Compound; Space group; Case; Theory; Energy of substitution [eV]
trigonal ordered Cd0.25Zn0.75S0.625Te0.375; P3m1; Al-on-Zn substitution (site 5 of 6), substituted fraction x = 1/18; SevenNet-l3i5+D3(BJ) (machine-learned potential); -0.35